Computed values

ordered Sn₀.₅Si₀.₅O₂ (space group C2, No. 5) | r2SCAN | mean electron effective mass: 0.62 m_e
1T-SnSSe, 2D sheet, 2 layers | LDA | mean electron effective mass: 0.33 m_e
GeO, 2D sheet | LDA | mean electron effective mass: 0.56 m_e
lithium tantalum niobium oxide Li₂TaNbO₆ (space group R3, No. 146) | r2SCAN (remark: doubtful) | mean electron effective mass: 2.40 m_e
gallium sulfide GaS (space group P6̄m2, No. 187), 2D sheet, 4 layers | PBE+D3(BJ) (remark: doubtful) | mean electron effective mass: 0.46 m_e
ordered Al₀.₅Ga₀.₅As (space group Cm, No. 8) | r2SCAN+D3(BJ) | mean electron effective mass: 0.12 m_e
1T-HfSe₂ (space group P3̄m1, No. 164) | rev-vdW-DF2 (remark: doubtful: the gap is so narrow that the bands may be inverted) | mean electron effective mass: 0.39 m_e
aluminum indium gallium oxide Al₂InGaO₆ (space group R3, No. 146) | PBEsol | mean electron effective mass: 0.31 m_e
magnesium cadmium aluminum sulfide MgCdAl₄S₈ (space group F4̄3m, No. 216) | PBE | mean electron effective mass: 0.45 m_e
ordered Mg₀.₅Zn₀.₅F₂ (space group I4₁md, No. 109) | vdW-DF-cx | mean electron effective mass: 0.50 m_e
Ba₄ZrSnTi₂O₁₂ (space group Pmm2, No. 25) | PBE | mean electron effective mass: 2.45 m_e
Ga2Al3As2Sb3 (space group Cm) | PW91 | mean electron effective mass: 0.05 m_e
Hf₂PbSi₃N₈ (space group C2, No. 5) | PBEsol | mean electron effective mass: 0.43 m_e
indium aluminum gallium oxide In₂AlGaO₆ (space group Cm, No. 8) | PBE | mean electron effective mass: 0.22 m_e
MgZnSe2 (space group P63mc) | PBE | mean electron effective mass: 0.13 m_e
Li₂ZnGe₂O₆ (space group P2, No. 3) | r2SCAN | mean electron effective mass: 0.43 m_e